At the HSE06 level, the H interstitial next to the H interstitial in monoclinic zirconium oxide (P2$_1$/c, no. 14) (charge +1, spin 1/2, about C1 symmetry, nucleus: Zr with 7 O at 2.04 to 2.32 Å, 4.0 Å from the atom with the most spin) (remark: hardly checked against measurements for such a metal; this charge is never the stable one; much of the isotropic part may be the PAW potential's error; the isotropic part is numerically unsure by about 3 MHz; the orbital term is left out, and may be large; the isotropic part lacks core polarization) shows a principal ⁹¹Zr hyperfine value (smallest in size) of 4.86 MHz, a principal ⁹¹Zr hyperfine value (middle in size) of 5.75 MHz and a principal ⁹¹Zr hyperfine value (largest in size) of 7.74 MHz.